First-principles data

formula & symmetry & case & method & result \\
\hline
CaZn$_{2}$Si$_{2}$O$_{7}$·H$_{2}$O & Aea2, #41 & at T = 300 K & r²SCAN & cutoff frequency for 90% of the phonon heat transport 122 1/cm \\
CaB2O4 & Pbcn & at 300 K & r²SCAN & cutoff frequency for 50% of the phonon heat transport 180 1/cm \\